DFT results

- β-Cr2N (space group P-31m), (10-10) surface, 16.3 Å film: optPBE-vdW WF 4.55 eV [experiment: Cr2N (P-31m): work function = 3.45 eV (film, ion-plasma coating, glow-discharge cleaned, contact potential difference)]
- Zr2Pd3NiAl2 (space group P3m1), (11-20) surface, 8.4 Å film: HSE06 WF 4.27 eV
- monoclinic La$_{6}$NSe$_{3}$S$_{2}$ (space group C2/m, monoclinic), (010) surface, d$_{slab}$ = 12.3 Å: r2SCAN WF 2.53 eV
- tetragonal CuAg$_{9}$ (space group P4/m, tetragonal), (110) surface, d$_{slab}$ = 9.0 Å: HSE06 WF 4.11 eV
- trigonal V$_{5}$Nb (space group P$\bar{3}$m1, trigonal), (10$\bar{1}$0) surface, d$_{slab}$ = 14.8 Å: PBEsol WF 3.93 eV
- rhombohedral CoMgO$_{3}$ (space group R$\bar{3}$, rhombohedral), (10$\bar{1}$1) surface, d$_{slab}$ = 8.1 Å: WC WF 4.49 eV
- rhombohedral Hf$_{2}$PSe$_{2}$ (space group R$\bar{3}$m, rhombohedral), two-dimensional structure, 1 ML: r2SCAN (remark: doubtful) WF 5.19 eV
- monoclinic SnAuPt$_{4}$ (space group P2$_{1}$/m, monoclinic), (001) surface, d$_{slab}$ = 6.9 Å: r²SCAN+SOC WF 5.16 eV